{"formula": "cubic Ta2WCr", "sg": "Fm-3m", "xc": "DFT (r2SCAN)", "spectral reflectance R(λ) at 450 nm [%]": 53, "spectral reflectance R(λ) at 550 nm [%]": 53, "spectral reflectance R(λ) at 633 nm [%]": 52, "spectral reflectance R(λ) at 650 nm [%]": 52}
{"formula": "orthorhombic Rh2IrPt", "sg": "Pmmm", "xc": "DFT (r2SCAN)", "spectral reflectance R(λ) at 450 nm [%]": 77, "spectral reflectance R(λ) at 550 nm [%]": 80, "spectral reflectance R(λ) at 633 nm [%]": 80, "spectral reflectance R(λ) at 650 nm [%]": 81}
{"formula": "monoclinic Ti3TaW", "sg": "C2/m", "xc": "DFT (r2SCAN)", "spectral reflectance R(λ) at 450 nm [%]": 47, "spectral reflectance R(λ) at 550 nm [%]": 50, "spectral reflectance R(λ) at 633 nm [%]": 54, "spectral reflectance R(λ) at 650 nm [%]": 55}
{"formula": "tetragonal Ba2Zn3Ga4Ge", "sg": "P-4m2", "xc": "DFT (r2SCAN)", "spectral reflectance R(λ) at 450 nm [%]": 56, "spectral reflectance R(λ) at 550 nm [%]": 54, "spectral reflectance R(λ) at 633 nm [%]": 57, "spectral reflectance R(λ) at 650 nm [%]": 56}
{"formula": "cubic YScPdPt", "sg": "F-43m", "xc": "DFT (r2SCAN)", "spectral reflectance R(λ) at 450 nm [%]": 33, "spectral reflectance R(λ) at 550 nm [%]": 51, "spectral reflectance R(λ) at 633 nm [%]": 56, "spectral reflectance R(λ) at 650 nm [%]": 57}
{"formula": "hexagonal Zr2Ir3Al", "sg": "P63/mmc", "xc": "DFT (r2SCAN)", "spectral reflectance R(λ) at 450 nm [%]": 51, "spectral reflectance R(λ) at 550 nm [%]": 54, "spectral reflectance R(λ) at 633 nm [%]": 57, "spectral reflectance R(λ) at 650 nm [%]": 59}
{"formula": "hexagonal Ba5Ga5Sn", "sg": "P-6m2", "xc": "DFT (r2SCAN)", "spectral reflectance R(λ) at 450 nm [%]": 47, "spectral reflectance R(λ) at 550 nm [%]": 49, "spectral reflectance R(λ) at 633 nm [%]": 51, "spectral reflectance R(λ) at 650 nm [%]": 50}
{"formula": "HfVRh6", "sg": "P4/mmm", "xc": "DFT (r2SCAN)", "spectral reflectance R(λ) at 450 nm [%]": 64, "spectral reflectance R(λ) at 550 nm [%]": 70, "spectral reflectance R(λ) at 633 nm [%]": 71, "spectral reflectance R(λ) at 650 nm [%]": 71}
{"formula": "hexagonal CaSi2", "sg": "P63mc", "xc": "DFT (r2SCAN)", "spectral reflectance R(λ) at 450 nm [%]": 48, "spectral reflectance R(λ) at 550 nm [%]": 41, "spectral reflectance R(λ) at 633 nm [%]": 40, "spectral reflectance R(λ) at 650 nm [%]": 40}
{"formula": "cubic CaScRh4", "sg": "F-43m", "xc": "DFT (r2SCAN)", "spectral reflectance R(λ) at 450 nm [%]": 69, "spectral reflectance R(λ) at 550 nm [%]": 66, "spectral reflectance R(λ) at 633 nm [%]": 71, "spectral reflectance R(λ) at 650 nm [%]": 71}
{"formula": "Sc2ZnSe", "sg": "Cmcm", "xc": "DFT (r2SCAN)", "spectral reflectance R(λ) at 450 nm [%]": 30, "spectral reflectance R(λ) at 550 nm [%]": 38, "spectral reflectance R(λ) at 633 nm [%]": 48, "spectral reflectance R(λ) at 650 nm [%]": 50}
{"formula": "InSn2", "sg": "C2/m", "xc": "DFT (r2SCAN)", "spectral reflectance R(λ) at 450 nm [%]": 88, "spectral reflectance R(λ) at 550 nm [%]": 87, "spectral reflectance R(λ) at 633 nm [%]": 86, "spectral reflectance R(λ) at 650 nm [%]": 86}
{"formula": "orthorhombic Y7Rh2Se2", "sg": "Imm2", "xc": "DFT (r2SCAN)", "spectral reflectance R(λ) at 450 nm [%]": 36, "spectral reflectance R(λ) at 550 nm [%]": 39, "spectral reflectance R(λ) at 633 nm [%]": 46, "spectral reflectance R(λ) at 650 nm [%]": 47}
{"formula": "tetragonal MnFeGa", "sg": "I4mm", "xc": "DFT (r2SCAN)", "spectral reflectance R(λ) at 450 nm [%]": 47, "spectral reflectance R(λ) at 550 nm [%]": 49, "spectral reflectance R(λ) at 633 nm [%]": 47, "spectral reflectance R(λ) at 650 nm [%]": 47}
{"formula": "trigonal Mn2Co4Zn3", "sg": "P-3m1", "xc": "DFT (r2SCAN)", "spectral reflectance R(λ) at 450 nm [%]": 52, "spectral reflectance R(λ) at 550 nm [%]": 48, "spectral reflectance R(λ) at 633 nm [%]": 48, "spectral reflectance R(λ) at 650 nm [%]": 48}
{"formula": "CaMg2Pd3", "sg": "P4/mmm", "xc": "DFT (r2SCAN)", "spectral reflectance R(λ) at 450 nm [%]": 55, "spectral reflectance R(λ) at 550 nm [%]": 63, "spectral reflectance R(λ) at 633 nm [%]": 67, "spectral reflectance R(λ) at 650 nm [%]": 68}
{"formula": "ZrIn", "sg": "I41/amd", "xc": "DFT (r2SCAN)", "spectral reflectance R(λ) at 450 nm [%]": 49, "spectral reflectance R(λ) at 550 nm [%]": 48, "spectral reflectance R(λ) at 633 nm [%]": 53, "spectral reflectance R(λ) at 650 nm [%]": 53}
{"formula": "orthorhombic CaIrB", "sg": "Cmce", "xc": "DFT (r2SCAN)", "spectral reflectance R(λ) at 450 nm [%]": 47, "spectral reflectance R(λ) at 550 nm [%]": 46, "spectral reflectance R(λ) at 633 nm [%]": 44, "spectral reflectance R(λ) at 650 nm [%]": 44}
{"formula": "trigonal Y3As2", "sg": "P-3m1", "xc": "r2SCAN+rVV10", "spectral reflectance R(λ) at 450 nm [%]": 32, "spectral reflectance R(λ) at 550 nm [%]": 36, "spectral reflectance R(λ) at 633 nm [%]": 40, "spectral reflectance R(λ) at 650 nm [%]": 40}
{"formula": "cubic MgHfRhZn", "sg": "F-43m", "xc": "DFT (r2SCAN)", "spectral reflectance R(λ) at 450 nm [%]": 50, "spectral reflectance R(λ) at 550 nm [%]": 37, "spectral reflectance R(λ) at 633 nm [%]": 35, "spectral reflectance R(λ) at 650 nm [%]": 39}
{"formula": "monoclinic CuAg5", "sg": "Cm", "xc": "DFT (r2SCAN)", "spectral reflectance R(λ) at 450 nm [%]": 69, "spectral reflectance R(λ) at 550 nm [%]": 81, "spectral reflectance R(λ) at 633 nm [%]": 90, "spectral reflectance R(λ) at 650 nm [%]": 91}
{"formula": "BaPtSn3", "sg": "I4mm", "xc": "DFT (r2SCAN)", "spectral reflectance R(λ) at 450 nm [%]": 54, "spectral reflectance R(λ) at 550 nm [%]": 56, "spectral reflectance R(λ) at 633 nm [%]": 55, "spectral reflectance R(λ) at 650 nm [%]": 54}
{"formula": "monoclinic Ba2Ru2As2N", "sg": "C2/m", "xc": "DFT (r2SCAN)", "spectral reflectance R(λ) at 450 nm [%]": 40, "spectral reflectance R(λ) at 550 nm [%]": 43, "spectral reflectance R(λ) at 633 nm [%]": 43, "spectral reflectance R(λ) at 650 nm [%]": 43}
{"formula": "orthorhombic Ac2PtZn3", "sg": "Pmm2", "xc": "DFT (r2SCAN)", "spectral reflectance R(λ) at 450 nm [%]": 42, "spectral reflectance R(λ) at 550 nm [%]": 70, "spectral reflectance R(λ) at 633 nm [%]": 73, "spectral reflectance R(λ) at 650 nm [%]": 73}
{"formula": "orthorhombic V2IrSi", "sg": "Immm", "xc": "DFT (r2SCAN)", "spectral reflectance R(λ) at 450 nm [%]": 56, "spectral reflectance R(λ) at 550 nm [%]": 55, "spectral reflectance R(λ) at 633 nm [%]": 57, "spectral reflectance R(λ) at 650 nm [%]": 57}
{"formula": "tetragonal La2AgZn3Ga4", "sg": "P-4m2", "xc": "DFT (r2SCAN)", "spectral reflectance R(λ) at 450 nm [%]": 55, "spectral reflectance R(λ) at 550 nm [%]": 57, "spectral reflectance R(λ) at 633 nm [%]": 57, "spectral reflectance R(λ) at 650 nm [%]": 57}
{"formula": "La2Ni2Sn3", "sg": "Cmcm", "xc": "DFT (r2SCAN)", "spectral reflectance R(λ) at 450 nm [%]": 47, "spectral reflectance R(λ) at 550 nm [%]": 47, "spectral reflectance R(λ) at 633 nm [%]": 49, "spectral reflectance R(λ) at 650 nm [%]": 50}
{"formula": "A-site-ordered perovskite NaCu3V4O12", "xc": "DFT (r2SCAN)", "spectral reflectance R(λ) at 450 nm [%]": 28, "spectral reflectance R(λ) at 550 nm [%]": 31, "spectral reflectance R(λ) at 633 nm [%]": 32, "spectral reflectance R(λ) at 650 nm [%]": 33}
{"formula": "hexagonal Sc2Ni3Cu", "sg": "P63/mmc", "xc": "DFT (r2SCAN)", "spectral reflectance R(λ) at 450 nm [%]": 60, "spectral reflectance R(λ) at 550 nm [%]": 63, "spectral reflectance R(λ) at 633 nm [%]": 69, "spectral reflectance R(λ) at 650 nm [%]": 69}
{"formula": "tetragonal Cu3Zn", "sg": "I4/mmm", "xc": "DFT (r2SCAN)", "spectral reflectance R(λ) at 450 nm [%]": 51, "spectral reflectance R(λ) at 550 nm [%]": 77, "spectral reflectance R(λ) at 633 nm [%]": 93, "spectral reflectance R(λ) at 650 nm [%]": 94}
{"formula": "monoclinic CuAu6Ga2", "sg": "C2/m", "xc": "DFT (r2SCAN)", "spectral reflectance R(λ) at 450 nm [%]": 62, "spectral reflectance R(λ) at 550 nm [%]": 71, "spectral reflectance R(λ) at 633 nm [%]": 75, "spectral reflectance R(λ) at 650 nm [%]": 76}
{"formula": "trigonal IrCu6Zn10", "sg": "P-31m", "xc": "DFT (r2SCAN)", "spectral reflectance R(λ) at 450 nm [%]": 59, "spectral reflectance R(λ) at 550 nm [%]": 67, "spectral reflectance R(λ) at 633 nm [%]": 69, "spectral reflectance R(λ) at 650 nm [%]": 70}